First-principles data

crystal	symmetry	system	method	remark	result
hexagonal wurtzite Al0.75Sc0.25N with a cation-site Be fraction of 4.17% and an anion-site O fraction of 4.17%	-	zero pressure, one Al34Sc12Be2N46O2 SQS	r²SCAN+rVV10	-	density 3.335 g/cm³; effective polar phonon frequency (perpendicular to c) 626 cm-1; effective polar phonon frequency (along c) 513 cm-1
Re2Al intermetallic	I4/mmm	anti-site disordering, degree of long-range order η = -0.01, 1 for perfect order, 0 for a random alloy	GGA-PBEsol	a cell changed shape, which a film might not allow	density 15.4 g/cm³; volume change from the perfect crystal with as many sites (uncertain by 0.5 points or more) 1.9 %
titanium	P63/mmc	P randomly substituted for Ti, 3.1 defects per 100 lattice sites	GGA-PBEsol	-	density 4.78 g/cm³; volume change from the perfect crystal with as many sites (uncertain by 0.5 points or more) -1.7 %
solid Al(C9H21Si2)3 (C9H21Si2 has SMILES C[Si](C)(C)C=C[CH-][Si](C)(C)C)	-	molecular crystal, space group P-1, 2 formula units per primitive cell	rev-vdW-DF2	-	density 1.006 g/cm³
tetragonal (P42/nmc) ZrO2 co-doped with Gd on 6.25% and Ga on 6.25% of the cation sites, with compensating vacancies on 3.12% of the O sites	-	zero pressure, one Zr28Gd2Ga2O62 SQS	r²SCAN+rVV10	-	density 6.183 g/cm³; effective polar phonon frequency 259 cm-1
monoclinic (P21/c) HfO2 with Ce on 12.5% of the cation sites	-	clamped to the polar phase's (001) plane at 0% biaxial strain, in its own lowest orientation, one quasi-random Hf28Ce4O64 cell	r²SCAN+rVV10	-	density 9.754 g/cm³; effective polar phonon frequency 331 cm-1
solid Ga(C4H11N)(Me)Cl2 (C4H11N has SMILES CC(C)(C)N)	-	molecular crystal, space group P212121, 4 formula units per primitive cell, hypothetical packing copied from the Al analogue	rev-vdW-DF2	-	density 1.600 g/cm³; shortest lattice constant 6.190 Å; middle lattice constant 10.145 Å; longest lattice constant 15.122 Å; lowest optical phonon wavenumber at Γ 23 cm-1
wurtzite GaN with Sc on 16.7% of the cation sites	-	(0001) film at -3% biaxial strain, one quasi-random Ga40Sc8N48 cell	r²SCAN+rVV10	-	density 5.839 g/cm³; effective polar phonon frequency (perpendicular to c) 580 cm-1; effective polar phonon frequency (along c) 547 cm-1
In-doped tetragonal (P42/nmc) ZrO2 with In on 12.5% of cation sites and compensating vacancies on 3.12% of O sites	-	zero pressure, one Zr28In4O62 SQS	r²SCAN+rVV10	-	density 6.187 g/cm³; effective polar phonon frequency 213 cm-1
monoclinic (P21/c) ZrO2 with Ca on 3.12% of the cation sites and compensating vacancies on 1.56% of the O sites	-	clamped to the polar phase's (111) plane at +1% biaxial strain, in its own lowest orientation, one quasi-random Zr31CaO63 cell	r²SCAN+rVV10	-	density 5.972 g/cm³; effective polar phonon frequency 338 cm-1
niobium trialuminide	I4/mmm	Al randomly substituted for Nb, DO22 structure, 3.1 defects/100 lattice sites = 12% of Nb positions	GGA-PBEsol	-	density 4.35 g/cm³; volume change from the perfect crystal with as many sites (uncertain by 0.5 points or more) 0.8 %
Al3Li intermetallic	Pm-3m	anti-site disordering, degree of long-range order η = 0.00, 1 for perfect order, 0 for a random alloy	GGA-PBEsol	-	density 2.25 g/cm³; volume change from the perfect crystal with as many sites (uncertain by 0.5 points or more) 1.4 %